Task: estimate the mBEEF result for the (110) surface of MgZr2Mo (space group P4/mmm) (7.2 Å film) (remark: doubtful: it includes the strain energy of another functional's geometry).
Answer: E_surf 1.6 J m-2